When the Bi2SrO6(0001) surface (P-31m, no. 162) (half a plane of Sr termination above 3 O) is calculated with DFT-r2SCAN, the occupied surface-state energy relative to the VBM is 0.13 eV and the mean tensile surface stress (τ_11 + τ_22)/2 is -1.1 N/m.
We ran DFT-r2SCAN on the GaSO4F(0 0 1) surface (C2/c, no. 15) (half a plane of Ga termination above O) and found that its occupied surface-state energy relative to the VBM is 0.61 eV and its mean tensile surface stress (τ_11 + τ_22)/2 is -0.8 N/m.
We ran DFT-r2SCAN on the (210) surface of ZnGeN2 (P21/c) (ending in N over GeN (out of ZnGeN2), Zn (out of ZnGe), Ge (out of ZnGe), ZnN (out of ZnGeN2) and N) and found that its occupied surface-state energy relative to the VBM is 1.09 eV and its mean tensile surface stress (τ_11 + τ_22)/2 is -0.6 N/m.
When the (1-12) surface of C2H5CdN3O5S (P-1) (ending in O over HO) is calculated with r2SCAN+rVV10, the occupied surface-state energy relative to the VBM is 0.53 eV, the surface LUMO depth below the bulk conduction band minimum is 0.23 eV and the mean tensile surface stress (τ_11 + τ_22)/2 is 0.7 N/m.
When the (10-1) surface of Gd2GeO5 (P21/c) (ending in O over O and O) is calculated with DFT-r2SCAN, the occupied surface-state energy relative to the VBM is 0.18 eV and the mean tensile surface stress (τ_11 + τ_22)/2 is 2.2 N/m.
We ran DFT-r2SCAN on the dolomite-type MgSnB2O6(10-14) surface (2 O termination above MgSnB2O2) and found that its occupied surface-state energy relative to the VBM is 1.06 eV, its surface LUMO depth below the bulk conduction band minimum is 0.51 eV and its mean tensile surface stress (τ_11 + τ_22)/2 is 1.7 N/m.
When the xenotime-type EuAsO4(1 0 0) surface (O termination above EuAsO2) is calculated with DFT-r2SCAN, the occupied surface-state energy relative to the VBM is 0.25 eV and the mean tensile surface stress (τ_11 + τ_22)/2 is 0.8 N/m.
When the Sn2MnBa3O9(0001) surface (P-3m1, no. 164) (half a plane of Mn termination above BaO3) is calculated with r2SCAN+U, the occupied surface-state energy relative to the VBM is 0.74 eV and the mean tensile surface stress (τ_11 + τ_22)/2 is -2.5 N/m.